crystal & case & theory & remark & result \\
\hline
otherwise H-covered Si(110) & band of the scissor of PH2 bonded to Si (one mode per cell) at the reacting site after the step PH3(g) → PH2* + H* (at two bonded surface atoms (bare Si and bare Si)), 1.3 nm² cell & DFT (PBEsol) & the product may have lower forms & vibrational frequency in the harmonic approximation 1017 1/cm \\
α-cristobalite SiO$_2$(101) slab bearing 4.9 NH$_2$ per square nanometer of surface & band of the symmetric C-H stretch of CH3 bonded to C (3 modes per cell) at the reacting site after the step N-H* + Hf(NEtMe)4 → N-Hf(NEtMe)3* + HNEtMe, cell area 1.6 nm² & DFT (PBEsol) & such values missed their lab check in r2SCAN+rVV10; one of several forms of this termination; the product may have lower forms & harmonic vibrational frequency (intensity-weighted average) 2938 1/cm \\